At the r2SCAN meta-GGA level, an O atom (neighbours Ga at 1.97 Å (which has 5 O), Zn at 2.11 Å (5 O), In at 2.16 Å (5 O), In at 2.33 Å (4 O); 3.54 Å from the defect) at an O vacancy (charge 0; the missing O was bonded to 2 In, 1 Ga and 1 Zn; nearest metals In at 1.9 Å, Zn at 2.0 Å, Ga at 2.0 Å, In at 2.1 Å and Zn at 3.3 Å) in a-InGaZnO4 (remark: not checked against measurements; a learned potential made the glass; with the core hole its sign may differ) shows an initial-state ΔBE(O 1s) vs. the O mean in the defect-free film of 0.58 eV and a defect-induced initial-state shift in the O 1s binding energy of the same atom of 0.65 eV.
At the DFT-LDA level, Ca-doped SrTiO3 perovskite (7 Ca replacing Sr per 8 f.u.) (one special quasirandom structure, stress-free) (remark: not checked against measurements) shows a relative energy ΔE referenced to 0.125 perovskite SrTiO3 and 0.875 perovskite CaTiO3 of 33.1 meV per formula unit.
At the HSE06 hybrid DFT level, interstitial Co in monoclinic HfO2 (P21/c) (net spin 2 μB at charge +1 and 1 μB at charge 0, in a metastable form at charge +1) (remark: such values missed their lab check) shows a Franck–Condon energy EFC in final charge state +1, from the ground-state geometry of initial charge state 0 of 1.24 eV, a Huang–Rhys factor on the q = +1 potential energy surface, starting from the q = 0 structure of 50, an effective mode energy in charge state +1, one-dimensional +1/0 configuration coordinate of 20 meV, a Franck–Condon energy EFC in final charge state 0, from the ground-state geometry of initial charge state +1 of 1.40 eV, a Huang–Rhys factor on the q = 0 potential energy surface, starting from the q = +1 structure of 48 and an effective mode energy in charge state 0, one-dimensional +1/0 configuration coordinate of 25 meV.
According to r2SCAN + Boltzmann transport with a constant mean free path, CuAuSn (I4/mmm) (r2SCAN structure) (remark: this method missed its lab check; the bands' parts of the mean Hall coefficient nearly cancel, so unequal scattering could change even its sign) has an ordinary Hall effect (OHE) coefficient in a weak a-axis magnetic field at 295 K (negative for electrons) of -0.546 ×10⁻¹⁰ m³/C, a 295 K low-field ordinary Hall coefficient (B along c, electrons negative, holes positive) of -0.335 ×10⁻¹⁰ m³/C and an orientation-averaged normal Hall coefficient at 295 K (low field, negative for n-type conduction) of -0.476 ×10⁻¹⁰ m³/C.